Simulation summary

HSE06 ΔSCF on r2SCAN geometries run on amorphous In-Ga-Zn oxide (In:Ga:Zn = 5:1:3), defect-free, quenched sample 4 (remark: such values missed their lab check; a learned potential made the glass) finished: mean O 1s − In 3d core-level binding energy difference minus that of crystalline In2O3 = 0.06 eV, average O 1s − Ga 2p core-level binding energy difference minus that of crystalline β-Ga2O3 = -0.40 eV, mean O 1s − Zn 2p core-level binding energy difference minus that of crystalline ZnO = -0.50 eV
HSE06+D3(BJ)//r2SCAN+rVV10 run on 6-atom molybdenum cluster on the α-cristobalite SiO2(101) surface functionalized with 4.9 Si-CH3 groups/nm², lowest form found, unreacted with the surface (remark: the same calculation in r2SCAN+rVV10 missed its lab check; rests on an intact structure that is metastable against reacting with the surface) finished: energy per atom to break the cluster up completely into isolated adatoms on the surface = 2.23 eV, E_bind per atom, free-atom reference (positive = stable) = 2.61 eV, E_4 + E_2 − E_N (adsorbed clusters, N the total number of atoms) = 4.42 eV
HSE06 at r2SCAN's lattice run on wurtzite GaN (P63mc), In on Ga's site next to interstitial H, charge -1, Cs symmetry finished: H–Ga separation averaged over 2 neighbours of the defect's hydrogen atom (72-site supercell, single-k-point sampling) = 1.848 Å
r2SCAN+rVV10 run on Ti-doped tetragonal ZrO2 (P42/nmc) with 6.25% of the cation sites substituted, clamped to the polar phase's (001) plane at -3% biaxial strain, in its own lowest orientation, one quasi-random Zr30Ti2O64 cell (remark: not checked against measurements) finished: average high-frequency dielectric constant ε_∞ = 5.14
ωB97X-D3(BJ) run on gaseous SiCl3(dmae)⁻, doublet, anion of: trichloro(2-dimethylaminoethoxy)silane finished: smallest angle between Si–Cl and Si–N bonds at the same Si atom = 83 °, largest Cl–Si–N bond angle = 174 °, smallest angle between Si–Cl and Si–O bonds at the same Si atom = 96 °, largest Cl–Si–O bond angle = 100 °, N–Si–O interatomic angle = 74 °
r2SCAN+rVV10 run on parallel bilayer of InSe with its upper layer shifted 5/12 of the cell's long diagonal from AbbA AbbA stacking, under a vertical pressure of 8 GPa, sites lettered from the bottom, anions in capitals, AbbA BccB is at 1/3 (remark: not checked against measurements) finished: energy (enthalpy) relative to AbbA BccB stacking = 50.08 meV per unit cell, spacing of the atomic planes bounding the van der Waals gap = 2.484 Å, potential step (top vacuum minus bottom vacuum) = 5.5 mV
DFT-r2SCAN run on beta-Si3N4 (P63/m), vacancy of N next to interstitial H, charge -3, Cs symmetry finished: d(H–Si) at the defect = 1.564 Å, total spin moment m_spin = 1 μ_B
ωB97M-V//ωB97X-D3(BJ) run on the gas-phase dissociation Li(OH)⁻ → Li⁻ + OH (remark: not checked against measurements; more diffuse functions might bind the anion more) finished: dissociation energy D_0 = 3.99 eV